Q: What does rev-vdW-DF2 give for Al(CH3)3* → Al(CH3)2* + CH3* on Ru(10-15) with 7.4 CH3/nm² preadsorbed (A = 1.35 nm²) (remark: this method missed its lab check on clean surfaces' barriers; the layer rearranges into a higher form than its reference, and a lower one may exist; any barrier to entering the layer is left out)?
A: The transition-state energy relative to the gas-phase reactant is -0.96 eV.

Q: What does RPBE//rev-vdW-DF2 give for the reaction Mo((CH3)3CN)2Cl2* → Mo((CH3)3CN)Cl2* + (CH3)3CN* on Mo(110) precovered with 24.0 B per nm² (A = 1.75 nm²) (remark: the barrier may be far too high, as the path may not begin at the reactant's lowest pose; the search may have missed a lower arrangement of the layer)?
A: The transition-state energy relative to the gas-phase reactant is 1.09 eV.